DFT results

BaPbTe₂ (barium lead telluride) (R3̄m) | DD-r2SCANH | calculated minimum vertical band gap: 2.432 eV
Ba₂SiSe₅ (Cm) | HSE06 hybrid DFT | calculated minimum vertical band gap: 2.017 eV | hole eff. mass (directional harmonic avg.): 0.800 m0